compound	system	method	remark	result
an As dangling bond (backed by one As, one Ga and one In) near the interface of Al2O3 on As-terminated In0.5Ga0.5As(001)	1.4 Å into the In0.5Ga0.5As from interface 2, the lower As-terminated (001) face of In0.5Ga0.5As against Al2O3, total charge 0, reaction: among the atoms of As• + HF, a step that breaks As-H and forms As-H	RPBE + transition-state theory with a kT/h prefactor	one path at one site in one model; a more direct path may be much lower; more than one step, with one saddle converged; the products have a lower arrangement; not checked against measurements	zero-point-corrected log10 of the reverse reaction rate in s⁻¹ at 125 °C -9.1; zero-point-corrected log10 of the reverse reaction rate in s⁻¹ at 400 °C 0.1
Ru(0001)/a-Al2O3/Ru(0001)	O atom (bonded to 3 Al at 1.76 to 1.89 Å; 3.7 Å into the amorphous Al2O3 from the electrode's outer plane) in a stack	r2SCAN ΔSCF	atoms' shifts narrowly missed their lab check; one small model of the interface; the stack has a lower, rebuilt form; the oxide's binding energies are probably too high	BE(O 1s) from the Fermi level after calibration against a single measured line 531.76 eV
substitutional W at a site 4.6 Å below the Mo(100) surface	-	rev-vdW-DF2	this method missed its lab check on pure metals	E_f(W_Mo) with respect to solid W and Mo 0.02 eV
H-containing amorphous SiOCN (11 at.% H, simulated as Si40O40N18C10H14)	reaction Si-O + H2O → Si-OH + H-O of one molecule with one Si-O bond, minimum from a search over such bonds	rev-vdW-DF2 on r2SCAN+rVV10 geometries	barely checked against measurements; the glass is a bond-switching model; probably about 0.2 eV too low, to judge by coupled cluster on molecules	ΔE‡ (relative to the separated gas molecule and glass) 0.36 eV
fcc Ca	r2SCAN-optimized geometry	r2SCAN meta-GGA	-	resistivity–mean free path product, constant-λ approximation 12.7 ×10⁻¹⁶ Ω m²
gaseous Mo(iPrCp)2⁻	doublet, anion of: bis(isopropylcyclopentadienyl)molybdenum	ωB97X-D3(BJ)	-	shortest centre–ligand Mo–C bond distance 2.247 Å; max. central atom-ligand distance d(Mo-C) 2.253 Å; iPrCp-Mo-iPrCp angle 177 degrees
dissociation of SiHOC(CF3)(CHC(CF3)(O))* into hfac* and SiH* on the Cu(111) surface	hfac: hexafluoroacetylacetonate	r2SCAN+rVV10//rev-vdW-DF2	not checked against measurements	energy change of the surface reaction, each species adsorbed on its own 0.50 eV
hydroxylated α-Al2O3(0001), with 15.3 bridging OH per nm²	surface O atom (bonded to 2 Al, and to Hf of the adsorbate; accepting an H bond from O; level with the adsorbate-free surface's top heavy atom) beside the adsorbed product of the step O-H* + HfBr4 → O-HfBr3* + HBr, coverage 0.73 per nm²	r2SCAN+rVV10	the product may have lower forms	shortest O–Al bond 1.83 Å; O-Al bond length (max) 1.95 Å; r(O_surf–Hf_ads) 1.97 Å; r(H···A) as hydrogen-bond acceptor from O–H 2.25 Å
gaseous TiCpBr⁻	quartet, anion of: bromo(cyclopentadienyl)titanium	ωB97X-D3(BJ)	a ground state's spin is unsure	zero-point vibrational energy 2.272 eV
splitting of SiHN(CH3)2* into N(CH3)2* and SiH* on the Mo3Si(110) surface with silicon as the outermost layer	-	rev-vdW-DF2	not checked against measurements	energy change of the surface reaction, each species adsorbed on its own 0.16 eV
hafnon (HfSiO4)	La_Si defect	HSE06 hybrid DFT	not checked against measurements	most positive thermodynamically stable charge state 3 e; lowest stable charge state q -1 e
amorphous Si3N4	reaction Si-N + NH3 → Si-NH2 + H-N of one molecule with one Si-N bond, at one 1.84 Å bond picked as typical, with the attacked Si bonded to 4 N, and the leaving N to 3 Si at angles of 102° and 118° to the bond	rev-vdW-DF2 on r2SCAN+rVV10 geometries	not checked against measurements; a learned potential made the glass; other bonds change too; the molecule is no longer intact at the start	reactant complex energy with respect to the isolated molecule and the empty glass 1.88 eV
InGaZnO4 in a low-density amorphous state at 4.75 g/cm³	O atom (bonded to 1 In, 1 Ga and 2 Zn; 3.20 Å from the defect) at interstitial H (charge -1; as H on metal; nearest metals Ga at 1.6 Å, In at 2.9 Å, Zn at 2.9 Å, In at 3.1 Å and Zn at 3.1 Å)	r2SCAN meta-GGA	such values missed their lab check; a learned potential made the glass; the structure isn't a minimum in HSE06; usually not the lowest form at this charge; includes a lasting rearrangement of the glass	nuclear quadrupole coupling constant C_Q of ¹⁷O -2.79 MHz; electric-field-gradient (EFG) asymmetry η 0.36
intermediate in the aqueous cleavage of the Si-O bond of Si(C3H7)(OH)2-OSiH3 (a cluster model of a low-k film or a silane's monolayer) by HF2⁻	3 further explicit waters, etchant at 1 mol/L, associative path; at this point: adduct	B3LYP-D4/C-PCM	-	distance between the central Si and the leaving O 1.675 Å; Si–F bond distance (new bond) 1.758 Å; entering group–reaction centre–leaving group bond angle 91 °
adsorbate-free Si(001)-2×1 with one C atom on the nearest crystallographically similar top site not bonded to the site	reaction AsH3(g) → AsH2* + H* (dissociative adsorption) at the two atoms of one dimer (bare Si and bare Si), in-plane supercell area 2.36 nm²	transition-state theory on HSE06-D3(BJ)//r2SCAN+rVV10	r2SCAN+rVV10 missed its lab check on barriers	log10 of the rate in s⁻¹ per unoccupied site for gas-phase reactant at 1 Torr crossing the barrier at 1000 °C 4.4; log₁₀ of the first-order rate constant for reaction from the adsorbed state, in s⁻¹, at 400 °C 8.2; log₁₀ of the first-order rate constant for reaction from the adsorbed state, in s⁻¹, at 600 °C 9.2; log₁₀ of the first-order rate constant for reaction from the adsorbed state, in s⁻¹, at 800 °C 9.9; log₁₀ of the first-order rate constant for reaction from the adsorbed state, in s⁻¹, at 1000 °C 10.4
the reaction HBr* → Br* + H* on Si-terminated NbSi2(10-12)	-	RPBE//rev-vdW-DF2	the saddle is mainly another motion than the bond's breaking	Ea from the adsorbed reactant 0.13 eV; TS energy vs. gas-phase reactant 0.17 eV